{"formula": "bare Co(0001)", "case": "Br atom (bonded to 3 Co of the surface; one of 3 alike) of reacted SiBr4 (split into BrSi (on Co) and 3 × Br (on Co)), coverage 1.19 per nm²", "xc": "r²SCAN+rVV10", "remark": "other products may be lower", "shortest bond length Br-Co (to the surface) [Å]": 2.47, "longest bond length Br-Co (to the surface) [Å]": 2.49, "height above the adsorbate-free surface's top heavy atom [Å]": 2.0}